[PBEsol ΔSCF on r²SCAN+rVV10 geometries] OH-terminated α-cristobalite SiO2(101) bearing 4.9 single Si–OH groups per square nanometer, C atom (in a molecule with no bond to the surface; bonded to 3 H and C) of intact adsorbed HNEtMe, adsorption density 0.61 nm⁻² (remark: not checked against measurements; at best metastable, as a reacted form is lower): core-level C 1s binding-energy shift (relative to C bonded to 3 H and C in gaseous HNEtMe) = -0.30 eV
[PBEsol ΔSCF on r²SCAN+rVV10 geometries] hydroxylated (0001) surface of α-Al2O3 with a bridging OH density of 15.3 nm⁻², C atom (in C5H5Ru; bonded to H, 2 C and Ru; one of 5 alike) of the adsorbed product of the step O-H* + RuCp2 → O-Ru(C5H5)* + CpH, adsorption density 0.73 nm⁻² (remark: not checked against measurements; the product may have lower forms): core-level C 1s binding-energy shift (relative to C bonded to H, 2 C and Ru in gaseous RuCp2) = -1.11 eV
[PBEsol ΔSCF on r²SCAN+rVV10 geometries] bare m-HfO2(001) surface, C atom (in C5HF6O2; bonded to 3 F and C; C-F 1.34 to 1.35 Å, C-C 1.51 Å) of reacted hexafluoroacetylacetone (enol) (split into C5HF6O2 (on Hf and O) and H (on O)), adsorption density 0.95 nm⁻² (remark: not checked against measurements; the surface is metastable, as it has a lower form; other products may be lower): C 1s binding energy shift relative to gas-phase Hhfac (C bonded to 3 F and C, at 1.34, 1.34, 1.34 and 1.52 Å from its heavy neighbors) = -2.03 eV
[PBEsol ΔSCF on r²SCAN+rVV10 geometries] Si(100)-(2×1), with one H on each dimer atom, C atom (in C11H21O2; bonded to 4 C; one of 2 alike) of reacted 2,2,6,6-tetramethyl-3,5-heptanedione (enol) (turned into C11H21O2 (with H from the slab, on Si)), coverage 0.42 per nm² (remark: not checked against measurements; other products may be lower): core-level C 1s binding-energy shift (relative to C bonded to 4 C in gaseous Hthd, a mean over 2 such atoms) = -1.34 eV
[r²SCAN ΔSCF on r²SCAN+rVV10 geometries] bare β-Si3N4(0001), C atom (bonded to 3 H and N; C-N 1.50 Å; one of 3 alike) of intact adsorbed Hf(NEtMe)4, coverage 0.67 per nm² (remark: not checked against measurements; the surface is metastable, as it has a lower form; partly dissociated, with a bond stretched by over 18%): core-level shift of C 1s, referenced to C bonded to 3 H and N in isolated Hf(NEtMe)4, mean of 4 such atoms = 0.37 eV, initial-state part of the C 1s shift relative to C bonded to 3 H and N in gaseous Hf(NEtMe)4, a mean over 4 such atoms = 1.45 eV, C 1s CLS final-state contribution (ref. C bonded to 3 H and N, gaseous Hf(NEtMe)4, mean over 4 such atoms) = -1.08 eV
[r²SCAN ΔSCF on r²SCAN+rVV10 geometries] O-precovered Ru(0001) (0.25 ML, hcp sites, 2×2), C atom (bonded to 3 H and Pt, and to Ru of the surface) of intact adsorbed Pt(MeCp)Me3, adsorption density 0.99 nm⁻² (remark: not checked against measurements; partly dissociated, with a bond stretched by over 18%): C 1s XPS chemical shift vs. C bonded to 3 H and Pt in gas-phase (MeCp)PtMe3 (adsorbate-free surface work function added) = -0.85 eV, initial-state part of the C 1s shift (relative to C bonded to 3 H and Pt in gaseous Pt(MeCp)Me3, after adding the adsorbate-free surface's work function) = 1.75 eV